At the RPBE ΔSCF on r2SCAN+rVV10 geometries level, a Cl atom (bonded to Hf) of intact adsorbed HfCl4 on Ru(0001) surface with a 1/4 ML p(2×2) oxygen adlayer in hcp hollow sites (areal coverage of 0.99 per square nanometer) (remark: its lab check passed, but had no case like this) shows a core-level Cl 2p3/2 binding energy (from the Fermi level, calibrated to one measured line) of 198.73 eV.
According to B3LYP-D4/C-PCM, the transition state in the aqueous cleavage of the V-O bond of VO(OH)2-OVO(OH)2 (a cluster model of V2O5) by water (3 further explicit waters, in pure water, hydrolysis; at this point: V-O breaks) has a V-O distance (bond to the leaving group) of 2.559 Å and a magnitude of the imaginary frequency of 89 cm-1.
According to DD-RSH-CAM, the point defect Y_Si in beta-silicon nitride (remark: this charge state isn't settled) has a distance from the Y atom to its nearest neighbour, N (charge +2) of 2.20 Å, a displacement of the Y atom from the lattice site (charge +2) of 2.23 Å, a distance from the Y atom to its nearest neighbour, N (charge +1) of 2.19 Å, a displacement of the Y atom from the lattice site (charge +1) of 2.09 Å, a distance from the Y atom to its nearest neighbour, N (charge 0) of 2.16 Å and a displacement of the Y atom from the lattice site (charge 0) of 2.08 Å.
According to ωB97M-V//r2SCAN+rVV10 with a CCSD(T) cluster correction, the reaction BH2* + H* → BH* + H2(g) (elimination from an adsorbed fragment; the group's H leaves with the other site's H) at the two atoms of one dimer (Ge-BH2 and Ge-H) on otherwise H-covered Si(001)-2×1 (2.36 nm² cell) (remark: not checked against measurements; other bonds change too; the surface rearranged as it relaxed) has an activation barrier (from the start of the path) of 1.51 eV and a reverse barrier (from the adsorbed products) of 0.21 eV.
At the r2SCAN with HSE06 band edges + a polaron self-interaction correction level, Ca on Zr's site in ZrO2 in Pca21 (in the growth that favours it most, with chemical potentials relative to the elements of -5.67 eV for Ca and -8.99 eV for Zr) (remark: not checked against measurements) shows a formation energy with Fermi level at valence band top (charge -1) of 4.36 eV.
At the r2SCAN+SOC + Boltzmann transport level, anti-NiAs-type rhodium monoboride (remark: the same calculation in r2SCAN missed its lab check) shows a phonon-limited resistivity at 295 K (along a) of 8.61 μΩ cm, a phonon-limited resistivity at 295 K (along c) of 5.76 μΩ cm and a phonon-limited resistivity at 295 K (averaged over directions) of 7.39 μΩ cm.
At the r2SCAN+rVV10 level, a surface W atom (bonded to 10 W, and to O and N of the adsorbate; 0.1 Å above the adsorbate-free surface's top heavy atom) beside intact adsorbed NO on pristine W(110) (areal coverage of 0.88 per square nanometer) (remark: at best metastable, as a reacted form is lower) shows a shortest bond length W-W of 2.73 Å, a longest bond length W-W of 3.19 Å, a bond length W-O (to the adsorbate) of 1.96 Å and a bond length W-N (to the adsorbate) of 2.22 Å.
According to rev-vdW-DF2, SiF adlayer on the Co/Si-terminated CoSi2(110) surface (in-plane cell area 1.21 nm²) has a work function (0.8 per nm²) of 5.21 eV, a mean Bader charge per adsorbate (0.8 per nm²) of 0.07 e, a work function (2.5 per nm²) of 5.59 eV, a mean Bader charge per adsorbate (2.5 per nm²) of 0.09 e, a work function (4.9 per nm²) of 6.02 eV and a mean Bader charge per adsorbate (4.9 per nm²) of 0.09 e.
According to B2GP-PLYP-D3(BJ)//ωB97X-D3(BJ), the gas-phase dissociative electron attachment e⁻ + tBuSH → CH3C(CH2)(CH3)SH + H⁻ (parent molecule: tert-butanethiol) (remark: not checked against measurements) has a thermochemical threshold energy at 0 K of 3.67 eV.
According to HSE06 ΔSCF on r2SCAN geometries, a Ga atom (neighbours O at 1.81, 1.85 and 1.99 Å; H at 1.55 Å; nearest metal Zn at 2.70 Å; 1.55 Å from the defect) at interstitial H (charge -1; as H on metal; nearest metals Ga at 1.6 Å, Zn at 3.0 Å, In at 3.0 Å, Zn at 3.1 Å and Ga at 3.2 Å) in a-InGaZnO4 cooled at a rate of 270 × 10¹² K/s (remark: not checked against measurements; a learned potential made the glass; usually not the lowest form at this charge; includes a lasting rearrangement of the glass; without the cell's charged background, about 0.2 eV higher per unit of positive charge) has a core-level Ga 2p binding-energy shift (relative to its element's mean in the defect-free film) of -0.26 eV.
According to ωB97M-V//r2SCAN+rVV10, the reaction O-Si(nPr)Cl2* + H2O → O-Si(nPr)Cl(OH)* + HCl (co-reactant's ligand exchange; following O-H* + Si(nPr)Cl3 → O-Si(nPr)Cl2* + HCl; the grafted Si is bonded to one O of the surface) on α-cristobalite SiO2(101) with 4.9 single Si-OH groups per nm² (A = 1.63 nm² per surface cell) (remark: r2SCAN+rVV10 missed its lab check on barriers) has an activation barrier (from the adsorbed state) of 0.63 eV, a transition-state energy (relative to the separated reactants) of 0.08 eV, a reverse barrier (from the adsorbed products) of 0.75 eV and an overall barrier (largest rise from any state to a later one, desorption included) of 0.63 eV.
At the r2SCAN ΔSCF on r2SCAN+rVV10 geometries level, a Cl atom (bonded to Zr, and to 2 Ni of the surface) of intact adsorbed ZrCl4 on bare NiSi(010), in the setting Pnma, whose b is the shortest axis (coverage 0.89 per nm²) (remark: not checked against measurements; the thin slab distorts; the surface is metastable, as it has a lower form; a bond of the surface opens) shows a core-level Cl 2p3/2 binding-energy shift (relative to Cl bonded to Zr in gaseous ZrCl4, after adding the adsorbate-free surface's work function) of -2.08 eV, an initial-state part of the Cl 2p3/2 shift (relative to Cl bonded to Zr in gaseous ZrCl4, after adding the adsorbate-free surface's work function) of 0.57 eV and a final-state (screening) part of the Cl 2p3/2 shift (relative to Cl bonded to Zr in gaseous ZrCl4, after adding the adsorbate-free surface's work function) of -2.65 eV.
According to a collision-limit estimate on ωB97M-V//PBE0-D3(BJ) with Lindemann falloff, the gas-phase reaction Ir(cod)Cp → Ir(cod) + Cp (cod: 1,5-cyclooctadiene) (remark: not checked against measurements) has a log10 of an upper bound on the rate constant in s⁻¹ (300 °C, in 100 Pa of N2) of -23.1.
At the transition-state theory on r2SCAN+rVV10 level, one Xe atom in borophosphosilicate glass with three B and two P to 14 Si (modelled as Si28B6P4O75) (at one cell's bottleneck, centred 1.57 Å from the nearest atom of the undisturbed glass, closest contact Xe to O 2.83 Å) (remark: not checked against measurements; the glass is a bond-switching model; a lower path may be missing; uncertain by an order of magnitude or more; a real film may be far more permeable) shows a log10 of the permeability in mol/(m s Pa) (that cell's, dilute gas, 25 °C) of -55.6, a log10 of the permeability in mol/(m s Pa) (that cell's, dilute gas, 200 °C) of -40.4, a log10 of the permeability in mol/(m s Pa) (that cell's, dilute gas, 400 °C) of -32.7 and a log10 of the permeability in mol/(m s Pa) (that cell's, dilute gas, 900 °C) of -24.9.
According to ωB97M-V//ωB97X-D3(BJ), the gas-phase dissociative ionization e⁻ + GaMe(NMe3) → GaMe + NMe3⁺ + 2 e⁻ (remark: not checked against measurements) has a thermochemical threshold energy at 0 K of 8.17 eV.
According to r2SCAN+rVV10, the band of the antisymmetric C-H stretch of CH3 bonded to C (4 modes per cell) at the reacting site after the step O-H* + Hf(MeCp)2Me(OMe) → O-Hf(MeCp)2(OMe)* + CH4 on hydroxylated α-Al2O3(0001), with 15.3 bridging OH per nm² (1.4 nm² cell) (remark: not checked against measurements; the product may have lower forms) has an infrared intensity (per cell, field normal to the surface) of 30 km/mol.
At the optB88-vdW//r2SCAN+rVV10 level, the reaction TiCl4 → TiCl4* (between the inhibitors) at a full inhibitor layer of acetylacetone (enol) (bound by Hacac → C5H7O2* + ½ H2; 3.4 per nm²), less one molecule per cell, on clean (100)-oriented TiN surface (A = 1.78 nm² per cell) (remark: not checked against measurements; the top may be a constrained point on the way into the layer) shows a transition-state energy (relative to the separated reactants) of -0.84 eV.
According to scalar-relativistic CCSD(T), the chlorine–iodine neutral-atom pair in isolation (lowest-lying state found, measured from the free-atom dissociation limit) (remark: not checked against measurements) has an interaction energy (1.5 Å apart) of 19.98 eV, an interaction energy (1.6 Å apart) of 11.78 eV, an interaction energy (1.8 Å apart) of 2.785 eV, an interaction energy (2 Å apart) of -0.886 eV and an interaction energy (2.2 Å apart) of -2.108 eV.
At the PBEsol + Landauer transport level, the hcp Ru(0001) / C40 TaSi2(0001) junction (stack given from the bottom up, 3/1 in-plane cell matching, maximum strain 1%, parallel close-packed rows) (remark: the same calculation in r2SCAN missed its lab check on sharp joins of pure metals; an idealized interface) shows a specific resistance of 3.14 fΩ m², a mean electron reflection probability (incident from the lower Ru) of 87.7 %, a mean electron reflection probability (incident from the upper TaSi2) of 41.4 % and a Landauer conductance per area of 0.2053 ×10¹⁵ S/m².
At the r2SCAN+rVV10 level, WSe2 (4 layers, AbA CaC AbA BcB polytype) (stacking listed bottom to top, anions in uppercase) (remark: not checked against measurements) shows a share of the conduction band minimum on layer 1 from the bottom of 16 %, a share of the conduction band minimum on layer 2 from the bottom of 46 %, a share of the conduction band minimum on layer 3 from the bottom of 30 % and a share of the conduction band minimum on layer 4 from the bottom of 8 %.
According to ωB97M-V//ωB97X-D3(BJ), gaseous MoCl4(OH)⁻ (anion of: tetrachloro(hydroxo)molybdenum) has a ground-state spin multiplicity of 3.
At the LDA level, HfO2 (polar orthorhombic Pca2₁) doped with Mg on 3.12% of the cation sublattice and charge-balanced by vacancies on 1.56% of O sites ((111) thin film under +1% biaxial strain, one quasirandom Hf31MgO63 supercell) (remark: not checked against measurements) shows a lattice constant a of 5.198 Å, a lattice constant b of 5.000 Å and a lattice constant c of 5.021 Å.
According to LAK on r2SCAN geometries, an O atom (bonded to 1 In and 2 Ga; 2.52 Å from the defect) at an O vacancy holding two H (charge 0; as two H on metals; the missing O was bonded to 2 In and 2 Ga; nearest metals Ga at 1.7 Å, Ga at 2.2 Å, In at 2.4 Å, In at 2.4 Å and Zn at 3.6 Å) in amorphous multicomponent oxide with In, Ga and Zn cations in a mole ratio of 4:2:3 (remark: such values missed their lab check; a learned potential made the glass; the sign means little, as η is near 1) has a quadrupole coupling C_Q of ¹⁷O of 4.05 MHz.
According to LC-ωPBE-D3(BJ)/SMD//B3LYP-D4, the Ge–F bond-breaking reaction in the aqueous acid hydrolysis of Ge(OH)3-F by H3O⁺ (1 M etchant, 3 more waters treated explicitly, associative channel, distinct from the lowest-lying path found) (remark: this method missed its lab check; probably too high, as the hydronium must stay beside the bond) has a Gibbs energy barrier at 25 °C (largest rise from the reactants or any minimum reached first) of 76.4 kJ/mol.
According to RPBE//rev-vdW-DF2, the surface reaction Al(C2H5)I2_ads → Al(C2H5)I_ads + I_ads on Al3Sc(111), Al/Sc termination (remark: this method puts whole depositions too far uphill) has a reaction energy (each species adsorbed separately) of -0.20 eV.
According to r2SCAN+rVV10//rev-vdW-DF2, H2O adsorbed on Al-terminated Al3Ta(110) (remark: the same calculation in rev-vdW-DF2 missed its lab check) has an adsorption energy (negative if bound) of -0.64 eV.
At the PBE0-D3(BJ)//ωB97X-D3(BJ) level, the gas-phase dissociative ionization e⁻ + AlCl(NEt2) → AlCl⁺ + NEt2 + 2 e⁻ (remark: not checked against measurements) shows a thermochemical threshold energy at 0 K of 11.02 eV.
At the ωB97M-V//ωB97X-D3(BJ) level, the gas-phase dissociative electron attachment e⁻ + GeH2(NCMe) → GeH(NCMe)⁻ (as loosely held pieces) + H (NCMe: acetonitrile) (remark: not checked against measurements) shows a thermochemical threshold energy at 0 K of 2.02 eV.
According to r2SCAN + T-matrix and Boltzmann transport, the point defect P_Hf in monoclinic hafnium dioxide in P2_1/c (charge state -1, off-center P, free-carrier scattering neglected, defect concentration 1×10²⁰ cm⁻³, directionally averaged) (remark: this method missed its lab check on dopants that give free carriers; the defect's scattering is probably a little low; the host's anharmonic force constants fit less well than usual) has a lattice thermal conductivity at 300 K (free paths limited by boundaries to 20 nm) of 4.67 W/(m K), a lattice thermal conductivity at 300 K (free paths limited by boundaries to 100 nm) of 7.04 W/(m K) and a lattice thermal conductivity at 300 K (free paths limited by boundaries to 1000 nm) of 9.72 W/(m K).
According to PBEsol + harmonic transition-state theory on rescaled r2SCAN geometries and vibrations, O_i diffusion in tetragonal copper dialuminide (CuAl2) in I4/mcm (∥ [001] (fastest axis), P_O2 = 1 bar, hypothetical dilute solid solution with no compound formed) (remark: not checked against measurements; beyond the dilute limit, so only a formal value) has a log10 of the permeability in atoms/(m s) (100 °C) of 52.2, a log10 of the permeability in atoms/(m s) (400 °C) of 36.9 and a log10 of the permeability in atoms/(m s) (800 °C) of 29.8.
At the DLPNO-CCSD(T)/CBS//B3LYP-D4 plus ωB97M-V/SMD solvation level, the aqueous cleavage of the Si-Si bond of SiH2(OH)-SiH2CH3 (a cluster model of carbon-doped silicon) by HF (3 further explicit waters, etchant at 1 mol/L, associative path) (remark: this method missed its lab check; in ωB97M-V/SMD it lies below a neighboring minimum, so is no barrier from that side) shows a Gibbs energy of the first transition state relative to the separated reactants (Si-F forms and 2 H transfers, 25 °C) of 74.2 kJ/mol.
At the RPBE level, Sc substituting for Al at the metastable form of the coincidence interface of Al3Sc(111) with N-terminated wurtzite AlN(000-1) (antisite coverage of 1 per 1.16 nm², lattice matching 4:13 (surface cells), θ = 13.9°, ε(AlN) = 3.2%, 3.2%) (remark: the same calculation in r2SCAN missed its lab check; an idealized interface, with no sites tried inside the AlN; the clean interface may be only metastable; the fracture surfaces are metastable; a lower, rearranged form isn't counted; the conductor would break within itself first; includes a transfer of charge that parted faces wouldn't have) shows a Rice-Wang change in the work of separation per antisite atom (negative if embrittling) (antisite atom on the AlN fracture surface) of -2.75 eV.